a Si dangling bond (backed by two O and one Si) with B in place of the Si near the interface of SiO2 on Si(111), 1.4 Å into the amorphous SiO2 from interface 1; HISS (remark: one site in one model; not checked against measurements); passivation reaction energy (negative if exothermic) exchanging atoms with α-rhombohedral B and Si (Fermi level at mid-gap of Si): -0.55 eV